Computed values

LiTlHgSe2 (I-4m2) by r2SCAN meta-GGA => net magnetic moment 0.00 μB per atom
FeTiO(PO4) (C2/c) by r2SCAN+U => net magnetic moment 0.00 μB per atom
KLaAl4Si4 (P-3m1) by r2SCAN meta-GGA => net magnetic moment 0.00 μB per atom
Sm2Zn17 (R-3m) by DFT (PBE) (remark: 4f moments left out) => net magnetic moment 0.00 μB per atom
Sc3Sn2 (Pnma) by r2SCAN meta-GGA (remark: the magnetic order is undecided) => net magnetic moment 0.16 μB per atom
Ca3CoFe4O12 (I4_1/acd) by r2SCAN+U => net magnetic moment 0.15 μB per atom
Li6SeS2 (Immm) by DFT (PBE) => net magnetic moment 0.00 μB per atom
Bi2Al2V2O9 (Pbam) by r2SCAN meta-GGA (remark: the magnetic order is undecided) => net magnetic moment 0.27 μB per atom
CsTi2ICl4 (C2/m) by r2SCAN+U+rVV10 => net magnetic moment 0.00 μB per atom
RbNa2Bi (Fm-3m) by r2SCAN meta-GGA => net magnetic moment 0.00 μB per atom
Re4CoOsIr2 (Amm2) by r2SCAN meta-GGA => net magnetic moment 0.00 μB per atom
MnPtBe (Cmcm) by r2SCAN meta-GGA => net magnetic moment 0.00 μB per atom